Q: What does HSE06 + one-dimensional multiphonon theory give for a nitrogen dopant on an oxygen site in monoclinic HfO₂ [No. 14] (3-fold Hf-coordinated O site, mean distance 2.08 Å, total magnetic moment 1 μB for q = +2 and 0 μB for q = +1, metastable configuration for q = +2) (remark: one charge is never the lowest (negative U); the host also self-traps holes; from an extrapolated curve; such values missed their lab check badly, and real capture can be far faster)?
A: The direct MPE hole capture cross section at room temperature (initial charge +1) is 1e-17 cm², the direct MPE hole capture cross section at 150 K (initial charge +1) is 1.4e-18 cm², the direct MPE hole capture cross section at 450 K (initial charge +1) is 2.5e-17 cm², the direct multiphonon hole capture coefficient at room temperature for the defect in charge state +1 is 6.7e-11 cm³/s and the thermal activation energy of σp near 300 K, hole capture by the defect in charge state +1 is 0.06 eV.

Q: What does HISS + one-dimensional multiphonon theory with HSE06 coupling give for interstitial C next to interstitial H in diamond cubic Si [Fd-3m] (net spin 1 μB at charge 0 and 0 μB at charge -1) (remark: such values missed their lab check badly, and real capture can be far faster)?
A: The direct NMP electron capture cross section, 300 K, charge state 0 is 3.5e-15 cm².